Simulation summary

orthorhombic PuCoC2 (010) surface [Amm2, No. 38], 6.7 Å slab; rVV10 (remark: doubtful); workfunction 4.08 eV
tetragonal CoPtNi3Al3 (110) surface [P4mm, No. 99], 10.0 Å slab; DFT (PBEsol); workfunction 4.96 eV
CrRu2 [C2/m], (100) surface, 13.9 Å film; r²SCAN+rVV10; workfunction 4.51 eV
Y3Sc7, (100) film, about 8 Å thick ({110} on the underlying cubic axes), with Hf for the outermost Sc; hybrid DFT (HSE06); workfunction 3.16 eV
tetragonal Ta2Ru (001) surface [I4/mmm, No. 139], 19.3 Å slab; DFT (PBEsol); workfunction 4.31 eV
FeAu4, (101)-oriented film, ~8 Å slab cut parallel to the {551} planes of the cubic parent structure; DFT (r2SCAN); workfunction 4.97 eV
orthorhombic HfTi2AlN (110) surface [Cmcm, No. 63], 11.9 Å slab; DFT (r2SCAN); workfunction 3.43 eV
TiRhGe, (11-20) film, about 9 Å thick (on the ordered crystal's own axes), with Ir for the outermost Rh; DFT (PBEsol); workfunction 4.67 eV
tetragonal Mn2AlSi (100) surface [I4/mmm, No. 139], 7.5 Å slab; r²SCAN+rVV10; workfunction 4.53 eV
orthorhombic Ag2SnTe3 (010) surface [Fdd2, No. 43], 6.8 Å slab; PBEsol+D3(BJ); workfunction 4.89 eV
tetragonal CoCu2Al2 (110) surface [I4mm, No. 107], 8.4 Å slab; vdW-DF2 (remark: doubtful); workfunction 4.92 eV
trigonal In2AlAs3 (10-10) surface [P-3m1, No. 164], 6.8 Å slab; DFT (PBEsol); workfunction 4.23 eV
tetragonal Mg2Au3Bi (101) surface [P4/mmm, No. 123], 6.3 Å slab; hybrid DFT (HSE06); workfunction 3.71 eV
cubic SrIrSi (001) surface [P213, No. 198], 9.7 Å slab; DFT (PBEsol); workfunction 2.15 eV
NiGeP3 [Cc], (010) surface, 15.8 Å film; HISS; workfunction 4.71 eV
hexagonal Mg4IrPdIn2 (11-20) surface [P-6m2, No. 187], 4.6 Å slab; hybrid DFT (HSE06); workfunction 3.67 eV
monoclinic Au6Sn2Bi (001) surface [C2/c, No. 15], 14.0 Å slab; vdW-DF2; workfunction 4.52 eV
trigonal CaScCu2Ga2 (11-20) surface [P-3m1, No. 164], 4.3 Å slab; DFT (PBEsol); workfunction 3.79 eV
Sr2GaSbP [P21/m], (010) surface, 6.6 Å film; DFT (LDA); workfunction 3.47 eV
tetragonal ZrPt5Zn4 (110) surface [P4/mmm, No. 123], 6.1 Å slab; DFT (r2SCAN); workfunction 4.52 eV
tetragonal NbW (001) surface [P4/nmm, No. 129], 12.9 Å slab; DFT (r2SCAN); workfunction 3.89 eV
tetragonal Ga4AlAs5 (100) surface [I-4, No. 82], 4.5 Å slab; DFT (r2SCAN); workfunction 4.76 eV
tetragonal PtCu3 (100) surface [I4/mmm, No. 139], 9.3 Å slab; hybrid DFT (HSE06); workfunction 4.72 eV
rhombohedral KCrSeTe (11-20) surface [R3m, No. 160], 7.9 Å slab; DFT (LDA); workfunction 3.74 eV